MgSSe2Zn2 (space group P3m1, #156)
functional: DFT-r2SCAN
net spin moment: 0.0 μB per atom

Ge3Se4 (space group R-3m)
functional: optB86b-vdW
net spin moment: 0.0 μB per atom

pyrite-type N2Sn
functional: DFT-r2SCAN
net spin moment: 0.0 μB per atom

Pd9Zn10 (space group Immm)
functional: DFT-r2SCAN
net spin moment: 0.0 μB per atom

LaTe4Y5 (space group R-3m, #166)
functional: r²SCAN+rVV10
remark: the magnetic order is undecided
net spin moment: 0.0 μB per atom

NaZn2ScO4 (space group R-3m)
functional: DFT-r2SCAN
net spin moment: 0.0 μB per atom

DyH6MgNi4 (space group F-43m, #216)
functional: DFT-r2SCAN
remark: 4f moments left out
net spin moment: 0.0 μB per atom

nickel bromate (space group P21/c, #14)
functional: r²SCAN+U
net spin moment: 0.2 μB per atom

Ge9O3N10 (space group P63)
functional: DFT-r2SCAN
net spin moment: 0.0 μB per atom

BiLaO2Te (space group Cmcm, #63)
functional: DFT-r2SCAN
net spin moment: 0.0 μB per atom

GeOsSc (space group P-62m, #189)
functional: DFT-PBEsol
net spin moment: 0.0 μB per atom

GeMn3O8 (space group Pm, #6)
functional: DFT-HSE06
net spin moment: 0.2 μB per atom

AlNbO3 (space group P-1, #2)
functional: DFT-r2SCAN
net spin moment: 0.0 μB per atom

PtRb2Se2 (space group Immm, #71)
functional: r²SCAN+rVV10
net spin moment: 0.0 μB per atom

GaS3Y4 (space group Pm-3m, #221)
functional: DFT-r2SCAN
net spin moment: 0.0 μB per atom

GeOsS (space group P212121, #19)
functional: r²SCAN+rVV10
net spin moment: 0.0 μB per atom